Crystal & Case & Method & Result \\
\hline
the first transition state in the aqueous cleavage of the Si-N bond of Si(NHSiH3)2F-NHSiH3 (a cluster model of silicon nitride) by OH⁻ with N(CH3)4⁺ & 3 further explicit waters, etchant at 1 mol/L, its parts already together, associative path; at this point: Si-O forms & ωB97M-V/SMD//B3LYP-D4 & Wiberg bond index (WBI) for the Si-N bond to the departing group 0.77; intrinsic atomic orbital partial charge on the central silicon atom 1.83 e; q_IAO(leaving N) -1.19 e; Wiberg bond order (WBO) of the forming silicon–oxygen bond 0.08 \\
transition state 3 for aqueous-phase rupture of the Si–N bond by HF₂⁻ in a Si(NH₂)₃-NHSi(OH)₃ cluster representing silicon nitride & 3 further explicit waters, etchant at 1 mol/L, associative path; at this point: H transfer & ωB97M-V/SMD//B3LYP-D4 & Wiberg bond index (WBI) for the Si-N bond to the departing group 0.38; intrinsic atomic orbital partial charge on the central silicon atom 1.78 e; q_IAO(leaving N) -0.98 e \\
the second transition state in the aqueous cleavage of the Si-N bond of Si(NH2)(OH)2-NH2 (a cluster model of silicon nitride) by acid hydrolysis with H3O⁺ & 3 further explicit waters, etchant at 1 mol/L, associative path; at this point: H transfer & ωB97M-V/SMD//B3LYP-D4 & Wiberg bond index (WBI) for the Si-N bond to the departing group 0.43; intrinsic atomic orbital partial charge on the central silicon atom 1.82 e; q_IAO(leaving N) -0.77 e \\
Si(NH₂)₂F–N(SiH₃)₂ in an aqueous environment & pre-attack state, target bond denoted by the dash & ωB97M-V/SMD//B3LYP-D4 & Wiberg bond index (WBI) for the Si-N bond to the departing group 0.73; intrinsic atomic orbital partial charge on the central silicon atom 1.84 e; q_IAO(leaving N) -1.35 e; highest occupied orbital eigenvalue εH -9.844 eV; lowest unoccupied MO energy (orbital may be spatially diffuse) 0.848 eV \\
second transition state in the aqueous cleavage of the Si-N bond of SiF3-NHSiH3 (a cluster model of silicon nitride) by water (helped by acetic acid) & 3 further explicit waters, etchant at 1 mol/L, associative path; at this point: H transfer & ωB97M-V/SMD//B3LYP-D4 & Wiberg bond index (WBI) for the Si-N bond to the departing group 0.79; intrinsic atomic orbital partial charge on the central silicon atom 1.97 e; q_IAO(leaving N) -1.20 e \\
intermediate 2 of the Si(NH₂)₂F-NHSiH₃ + H₃PO₄ reaction (Si–N cleavage, aqueous, silicon nitride cluster model) & 3 further explicit waters, etchant at 1 mol/L, associative path; at this point: adduct & ωB97M-V/SMD//B3LYP-D4 & Wiberg bond index (WBI) for the Si-N bond to the departing group 0.82; intrinsic atomic orbital partial charge on the central silicon atom 1.85 e; q_IAO(leaving N) -1.18 e; WBI(Si–O, new bond) 0.67 \\
first intermediate in the aqueous cleavage of the Si-N bond of Si(NH2)3-NH2 (a cluster model of silicon nitride) by HF with H3O⁺ & 3 further explicit waters, etchant at 1 mol/L, its parts already together, associative path; at this point: adduct & ωB97M-V/SMD//B3LYP-D4 & Wiberg bond index (WBI) for the Si-N bond to the departing group 0.51; intrinsic atomic orbital partial charge on the central silicon atom 1.74 e; q_IAO(leaving N) -0.79 e; WBI(Si–O, new bond) 0.48 \\
first transition state in the aqueous cleavage of the Si-N bond of Si(SiH3)2(NH2)-NHSiH3 (a cluster model of silicon-rich nitride) by acid hydrolysis with H3O⁺ & 3 further explicit waters, etchant at 1 mol/L, associative path; at this point: Si-O forms and H transfer & ωB97M-V/SMD//B3LYP-D4 & Wiberg bond index (WBI) for the Si-N bond to the departing group 0.80; intrinsic atomic orbital partial charge on the central silicon atom 0.93 e; q_IAO(leaving N) -1.16 e; Wiberg bond order (WBO) of the forming silicon–oxygen bond 0.43 \\
first transition state in the aqueous cleavage of the Si-N bond of Si(OH)3-NHSiH3 (a cluster model of silicon nitride) by HO2⁻ (keeping its O-O bond) & 3 further explicit waters, etchant at 1 mol/L, associative path; at this point: Si-O forms & ωB97M-V/SMD//B3LYP-D4 & Wiberg bond index (WBI) for the Si-N bond to the departing group 0.71; intrinsic atomic orbital partial charge on the central silicon atom 1.85 e; q_IAO(leaving N) -1.18 e; Wiberg bond order (WBO) of the forming silicon–oxygen bond 0.20 \\
third intermediate in the aqueous cleavage of the Si-N bond of Si(NH2)F2-NH2 (a cluster model of silicon nitride) by acid hydrolysis with H3O⁺ & 3 further explicit waters, etchant at 1 mol/L, associative path; at this point: adduct & ωB97M-V/SMD//B3LYP-D4 & Wiberg bond index (WBI) for the Si-N bond to the departing group 0.72; intrinsic atomic orbital partial charge on the central silicon atom 1.94 e; q_IAO(leaving N) -0.99 e; WBI(Si–O, new bond) 0.70 \\
the second intermediate in the aqueous cleavage of the Si-N bond of SiF3-NHSiH3 (a cluster model of silicon nitride) by H3PO4 with H3O⁺ & 3 further explicit waters, etchant at 1 mol/L, its parts already together, associative path; at this point: adduct & ωB97M-V/SMD//B3LYP-D4 & Wiberg bond index (WBI) for the Si-N bond to the departing group 0.47; intrinsic atomic orbital partial charge on the central silicon atom 2.02 e; q_IAO(leaving N) -0.95 e; WBI(Si–O, new bond) 0.63 \\
second activated complex formed as water breaks the Si–N bond of Si(NHSiH₃)₂(OH)-NHSiH₃ (a cluster mimicking silicon nitride) with the help of HF in an aqueous medium & 3 further explicit waters, etchant at 1 mol/L, associative path; at this point: Si-N breaks and H transfer & ωB97M-V/SMD//B3LYP-D4 & Wiberg bond index (WBI) for the Si-N bond to the departing group 0.22; intrinsic atomic orbital partial charge on the central silicon atom 1.79 e; q_IAO(leaving N) -0.97 e \\
second intermediate in the aqueous cleavage of the Si-N bond of Si(NH2)3-NHSiH3 (a cluster model of silicon nitride) by HF with H3O⁺ & 3 further explicit waters, etchant at 1 mol/L, its parts already together, associative path; at this point: adduct & ωB97M-V/SMD//B3LYP-D4 & Wiberg bond index (WBI) for the Si-N bond to the departing group 0.69; intrinsic atomic orbital partial charge on the central silicon atom 1.76 e; q_IAO(leaving N) -1.19 e \\
first TS of the aqueous Si(NH₂)₃-N(CH₃)₂ + HF reaction (Si-N bond breaking, cluster model of SiCN) & 3 further explicit waters, etchant at 1 mol/L, associative path; at this point: Si-F forms & ωB97M-V/SMD//B3LYP-D4 & Wiberg bond index (WBI) for the Si-N bond to the departing group 0.48; intrinsic atomic orbital partial charge on the central silicon atom 1.73 e; q_IAO(leaving N) -0.49 e; Wiberg bond order (WBO) of the forming silicon–fluorine bond 0.18 \\
second intermediate in the aqueous cleavage of the Si-N bond of Si(NH2)F2-N(SiH3)2 (a cluster model of silicon nitride) by water & 3 further explicit waters, in pure water, associative path; at this point: adduct & ωB97M-V/SMD//B3LYP-D4 & Wiberg bond index (WBI) for the Si-N bond to the departing group 0.76; intrinsic atomic orbital partial charge on the central silicon atom 1.90 e; q_IAO(leaving N) -1.32 e; WBI(Si–O, new bond) 0.72 \\
intermediate (INT) along the aqueous-phase pathway for Si–N bond breaking by the HF₂⁻ anion in the Si(OH)₃-NHCH₃ cluster model of SiCN & 3 further explicit waters, etchant at 1 mol/L, associative path; at this point: adduct & ωB97M-V/SMD//B3LYP-D4 & Wiberg bond index (WBI) for the Si-N bond to the departing group 0.40; intrinsic atomic orbital partial charge on the central silicon atom 1.89 e; q_IAO(leaving N) -0.62 e; WBI(Si–F, new bond) 0.51 \\
fifth transition state in the aqueous cleavage of the Si-N bond of Si(NH2)3-NHSi(OH)3 (a cluster model of silicon nitride) by HF with H3O⁺ & 3 further explicit waters, etchant at 1 mol/L, its parts already together, associative path; at this point: 2 H transfers & ωB97M-V/SMD//B3LYP-D4 & Wiberg bond index (WBI) for the Si-N bond to the departing group 0.46; intrinsic atomic orbital partial charge on the central silicon atom 1.78 e; q_IAO(leaving N) -0.98 e \\
the first intermediate in the aqueous cleavage of the Si-N bond of Si(NH2)2(OH)-NHSiH3 (a cluster model of silicon nitride) by water (helped by H2PO4⁻) & 3 further explicit waters, etchant at 1 mol/L, associative path; at this point: adduct & ωB97M-V/SMD//B3LYP-D4 & Wiberg bond index (WBI) for the Si-N bond to the departing group 0.75; intrinsic atomic orbital partial charge on the central silicon atom 1.76 e; q_IAO(leaving N) -1.18 e \\
first intermediate formed when OH⁻ cleaves the Si-N bond of Si(NH₂)₃-NHSi(NH₂)₃ (a silicon nitride model cluster) in water & 3 further explicit waters, etchant at 1 mol/L, associative path; at this point: adduct & ωB97M-V/SMD//B3LYP-D4 & Wiberg bond index (WBI) for the Si-N bond to the departing group 0.68; intrinsic atomic orbital partial charge on the central silicon atom 1.69 e; q_IAO(leaving N) -1.17 e; WBI(Si–O, new bond) 0.54 \\
the third intermediate in the aqueous cleavage of the Si-N bond of Si(NHSiH3)2F-NHSiH3 (a cluster model of silicon nitride) by HF with acetic acid & 3 further explicit waters, etchant at 1 mol/L, its parts already together, associative path; at this point: adduct & ωB97M-V/SMD//B3LYP-D4 & Wiberg bond index (WBI) for the Si-N bond to the departing group 0.51; intrinsic atomic orbital partial charge on the central silicon atom 1.83 e; q_IAO(leaving N) -0.94 e \\
second transition state in the aqueous cleavage of the Si-N bond of Si(OH)3-NH2 (a cluster model of silicon nitride) by F⁻ & 4 further explicit waters, etchant at 1 mol/L, associative path; at this point: H transfer & ωB97M-V/SMD//B3LYP-D4 & Wiberg bond index (WBI) for the Si-N bond to the departing group 0.55; intrinsic atomic orbital partial charge on the central silicon atom 1.88 e; q_IAO(leaving N) -0.91 e \\
second transition state (TS2) for breaking the Si-N bond of the Si3N4 model cluster Si(OH)₃-NHSiF₃ with HF in water & 3 further explicit waters, etchant at 1 mol/L, associative path; at this point: H transfer & ωB97M-V/SMD//B3LYP-D4 & Wiberg bond index (WBI) for the Si-N bond to the departing group 0.47; intrinsic atomic orbital partial charge on the central silicon atom 1.89 e; q_IAO(leaving N) -1.13 e \\
the second transition state in the aqueous cleavage of the Si-N bond of Si(OH)3-N(CH3)2 (a cluster model of SiCN) by H3PO4 & 3 further explicit waters, etchant at 1 mol/L, associative path; at this point: Si-N breaks & ωB97M-V/SMD//B3LYP-D4 & Wiberg bond index (WBI) for the Si-N bond to the departing group 0.11; intrinsic atomic orbital partial charge on the central silicon atom 1.92 e; q_IAO(leaving N) -0.52 e \\
the eighth transition state in the aqueous cleavage of the Si-N bond of Si(NH2)2(OH)-N(SiH3)2 (a cluster model of silicon nitride) by water (helped by H3PO4) & 3 further explicit waters, etchant at 1 mol/L, associative path; at this point: H transfer & ωB97M-V/SMD//B3LYP-D4 & Wiberg bond index (WBI) for the Si-N bond to the departing group 0.58; intrinsic atomic orbital partial charge on the central silicon atom 1.74 e; q_IAO(leaving N) -1.32 e \\